Simulation summary

When Li2GeS3 (space group Cmc21) is calculated with r²SCAN, the shear modulus is 18 GPa and the Young's modulus is 46 GPa.